Calculated properties

Q: What does hybrid DFT (HSE06) give for tetragonal P2SiSn [#122]?
A: The average DOS within approximately ±0.2 eV of the Fermi level is 0.058 states/eV per atom.

Task: estimate the DFT-PBEsol result for YGeTaO6 [P312] (-3% biaxial strain in the (0001) plane) (remark: doubtful).
Answer: conduction-band effective mass 0.71 m0